Formula & Space group & Case & Theory & Calculated E$_{g}$ [eV] \\
\hline
BiSb$_{3}$Se$_{4}$Te$_{2}$ & Pm, #6 & - & HSE06@PBE & 0.6 \\
PtPd$_{5}$Si$_{3}$(010) surface & Amm2, #38 & 22.2 Å film & DFT-PBEsol & 0.0 \\
ordered Sn$_{0.5}$Ge$_{0.5}$O$_{2}$(010) surface & P2$_{1}$2$_{1}$2, #18 & 5.1 Å film & DFT-PBE & 0.8 \\
Y$_{2}$Sc$_{2}$Ga$_{3}$N$_{7}$ & Imm2, #44 & - & HSEsol & 2.0 \\
ordered Ge$_{0.5}$Si$_{2.5}$N$_{4}$ & Pm, #6 & - & HSE06@PBE & 5.4 \\
YScAlN$_{3}$(11-20) surface & P3m1, #156 & 9.6 Å film & DFT (LDA) & 1.0 \\
CaMgH4 & I41md & - & HSE06@PBE & 4.4 \\
TaNbO$_{5}$(010) surface & P2$_{1}$/m, #11 & 7.7 Å film & HSE06@PBE & 4.4 \\